Formula  Space group  System  Theory  Remark  Largest host-atom relaxation distance [Å]
BeZnSeTe  Pmm2  neutral tellurium interstitial (Te_i), supercell of 32 atoms  HSE06 hybrid DFT  -  1.439
Nb7Ir6  R-3m  neutral N interstitial, 52-atom cell  r2SCAN meta-GGA  -  0.187
YPt5As  P4/mmm  neutral Pt vacancy (10-fold site), 28-atom cell  r2SCAN meta-GGA  -  0.091
MgNiSi  P4/nmm  neutral magnesium interstitial (Mg_i), supercell of 48 atoms  r2SCAN meta-GGA  doubtful: a label or description may not fit the structure that was computed  2.959
CaNi4Au8  C2/m  neutral gold interstitial (Au_i), supercell of 26 atoms  r2SCAN meta-GGA  doubtful: a label or description may not fit the structure that was computed  3.087
ferrous pseudobrookite (FeTi2O5)  -  neutral oxygen interstitial (O_i), supercell of 48 atoms  r2SCAN meta-GGA  -  0.919
WMo2C3  P-62m  neutral boron interstitial defect (B_i), supercell of 36 atoms  r2SCAN meta-GGA  -  0.062
Pb4Se3Te  I4/mmm  neutral Te interstitial, 32-atom cell  r2SCAN meta-GGA  -  1.410
Li2TlMnBr6  P-1  neutral lithium interstitial (Li_i), supercell of 30 atoms  r2SCAN meta-GGA  -  0.711
LaRhPdSi2  I-4m2  neutral silicon interstitial (Si_i), supercell of 25 atoms  r2SCAN meta-GGA  -  0.819
Mo3Zn  Pm-3n  neutral oxygen interstitial defect (O_i), supercell of 32 atoms  r2SCAN meta-GGA  -  0.201
Sr2Pd3AsP2  Immm  neutral As interstitial, 32-atom cell  r2SCAN meta-GGA  -  2.466
Y2Cr2CSi2  C2/m  neutral chromium-on-yttrium antisite (Cr_Y), supercell of 28 atoms  r2SCAN meta-GGA  doubtful  0.083
TaW2  I4/mmm  neutral nitrogen interstitial defect (N_i), supercell of 27 atoms  r2SCAN meta-GGA  -  0.281
ZrCo3Si2  P6/mmm  neutral C interstitial, 36-atom cell  r2SCAN meta-GGA  -  0.252
Pd7Cu3  C2/m  neutral oxygen interstitial defect (O_i), supercell of 30 atoms  r2SCAN meta-GGA  -  0.266
Ga5AlN3Sb3  Cm  neutral oxygen interstitial defect (O_i), supercell of 36 atoms  HSE06 hybrid DFT  -  0.469
Y4CNO2  I4/mmm  neutral nitrogen interstitial (N_i), supercell of 32 atoms  r2SCAN meta-GGA  -  0.607
Y4GeBiSe2  P2/m  neutral selenium interstitial (Se_i), supercell of 32 atoms  r2SCAN meta-GGA  -  2.059
ordered Sn0.5Ge0.1Si0.4  Cm  neutral germanium interstitial (Ge_i), supercell of 30 atoms  r2SCAN meta-GGA  -  0.134
Cs2LiRhCl6  P-3m1  neutral oxygen interstitial defect (O_i), supercell of 30 atoms  HSE06 hybrid DFT  -  0.935
Sr2AuBiO6  C2/m  neutral bismuth interstitial (Bi_i), supercell of 50 atoms  HSE06 hybrid DFT  -  1.767
La3CdAlS7  P63  neutral sulfur vacancy (V_S) (site 3 of 3), supercell of 24 atoms  HSE06 hybrid DFT  -  0.362
Sc3NiAl5  P31m  neutral argon interstitial defect (Ar_i), supercell of 27 atoms  r2SCAN meta-GGA  -  0.969